* Ti10ZnSb5 [#5], neutral missing Ti atom (v_Ti) (15-fold site), 32-atom cell, from the pure elements: HSE (remark: doubtful: it includes the strain energy of another functional's geometry) formation energy 1.87 eV
* CaAu3Zn3, (0001) thin film, about 10 Å thick (on the ordered crystal's own axes), with La for the outermost Ca: HSE03 (remark: doubtful) DOS near EF (about ±0.2 eV) 0.278 states/eV per atom